With r2SCAN+rVV10, we obtain for C₇H₁₆AgN₃O₄ (space group P1̄, No. 2) a hole effective mass at 12° from the a* axis of 10 m0 and a hole band mass in a direction inclined at 16° to [001] of 24 m0.
With r2SCAN, we obtain for La3Mg3IrPt2 (space group P-62m) a CIE 1976 lightness of 76, a CIELAB red-green coordinate a* of 8, a CIE 1976 b* coordinate of 10 and a chroma C* of 13.